Simulation summary

Si₂₇C₁₈O₄₅H₅₄ model of porous organosilicate glass (SiCOH) with two methyls for every three silicon atoms, reaction Si-CH3 + NH3 → Si-NH2 + CH4 of one molecule with one Si-CH3 bond, after the molecule has cleaved one typical 1.83 Å bond between the attacked Si center with 3 O and 1 C ligands and a leaving C connected to 3 H and 1 Si at 110, 110 and 112 degrees to that bond by r2SCAN+rVV10 (remark: the glass is a bond-switching model) → distance from the molecule-derived N to the attacked Si site 1.69 angstrom
clean GaN(0001)-2×2 with Ga adatoms, gain peak (mostly the antisymmetric stretch of H bonded to two Ga) in the infrared difference spectrum (after less before, reacting groups only, field normal to the surface, 20 cm-1 line width) of the step H2(g) → H* + H* (at an adatom and the nearest rest atom (bare Ga and bare Ga)), 1.0 nm² supercell by r2SCAN+rVV10 (remark: not checked against measurements; the product may have lower forms) → ΔIIR gained per cell (equal-height single line) 11 km/mol
aluminium nitride, Ag substitutional on Al (Ag(Al)) by DD-RSH-CAM (remark: less sure for a partly filled d or f shell) → charge-state transition level (-/2-) referenced to the VBM 2.99 eV, charge-state transition level (-/2-) under the CBM 3.41 eV
indium zinc oxide (amorphous, 1 In per 2 Zn), O vacancy (charge +1; the missing O was bonded to 1 In and 3 Zn; nearest metals Zn at 1.9 Å, Zn at 2.5 Å, In at 2.5 Å, Zn at 2.7 Å and Zn at 3.0 Å) by HSE06 on r2SCAN geometries (remark: not checked against measurements; a learned potential made the glass; this form is never the stable one in HSE06) → standard deviation of the full EPR spectrum due to In, Ga and H hyperfine splittings 202.5 mT, rms width of the whole ESR spectrum from In, Ga and H hyperfine coupling with the dominant nucleus omitted 4.1 mT, spin-density participation ratio normalised to a cell of about 160 atoms 0.051